Computed values

| Compound | Space group | Case | Method | Remark | Surface energy [J/m2] |
|---|---|---|---|---|---|
| Au2CuSn4 | C2/m | (001) surface, 17.6 Å film | HSE12 | doubtful: it includes the strain energy of another functional's geometry | 0.6 |
| (11-20)-oriented Ba₄CaTe₅ surface | R-3m | d_slab = 7.2 Å | PBEsol | - | 0.6 |
| (010)-oriented CuMoO₄-III surface | - | d_slab = 4.8 Å | HSE06 | not the ground state | 0.2 |
| (110)-oriented SrSc₄Ni₅ surface | P4/mmm | d_slab = 6.8 Å | HSE06 | doubtful: it includes the strain energy of another functional's geometry | 1.1 |